Simulation summary

We ran r2SCAN meta-GGA on La3Sn4Bi [I4/mcm, no. 140] and found that its resistivity times mean free path along worst axis is 43.1 ×10⁻¹⁶ Ω m².